First-principles data

| crystal | symmetry | system | theory | result |
|---|---|---|---|---|
| ordered WAl0.5Ga0.5B | C2 | lead substitutional on aluminum, 1 in every 5 substituted | DFT-PBEsol | D(E) averaged from about 0.4 eV below to about 0.4 eV above EF 0.233 states/eV per atom |
| ordered TiPtGe0.5Si0.5 | Pmn21 | gallium substitutional on silicon, 1 in every 4 substituted | DFT (r2SCAN) | D(E) averaged from about 0.4 eV below to about 0.4 eV above EF 0.474 states/eV per atom |
| Co3PtSi4 | Amm2 | - | DFT-PBEsol | D(E) averaged from about 0.4 eV below to about 0.4 eV above EF 0.566 states/eV per atom; DOS spin polarization near EF -20.71 %; maximum atom-resolved spin moment 0.453 μB |
| HfNZr | Pmn21 | - | DFT-PBEsol | D(E) averaged from about 0.4 eV below to about 0.4 eV above EF 0.462 states/eV per atom |
| AlBiInSb | Pmm2 | - | optB88-vdW | D(E) averaged from about 0.4 eV below to about 0.4 eV above EF 0.316 states/eV per atom |
| ordered Pd2Ge0.5Si0.5 | P-6 | - | DFT-PBE | D(E) averaged from about 0.4 eV below to about 0.4 eV above EF 0.229 states/eV per atom |
| BeCo2Si | Fm-3m | neutral cobalt-on-beryllium antisite defect, periodic cell with 32 atoms | DFT-PBEsol | D(E) averaged from about 0.4 eV below to about 0.4 eV above EF 0.606 states/eV per atom; DOS spin polarization near EF -12.31 %; total spin magnetic moment of the cell 1.639 μB; maximum atom-resolved spin moment 0.859 μB |
| LaYRu6Si4 | P6/mmm | - | RPBE | D(E) averaged from about 0.4 eV below to about 0.4 eV above EF 0.840 states/eV per atom |